DFT results

We ran GGA-PBE on Zr3Nb2Zn3 in P63/mcm and found that its magnetic moment is 0.0 Bohr magnetons per atom.

When TiRhCuIn in F-43m is calculated with r²SCAN, the magnetic moment is 0.0 Bohr magnetons per atom.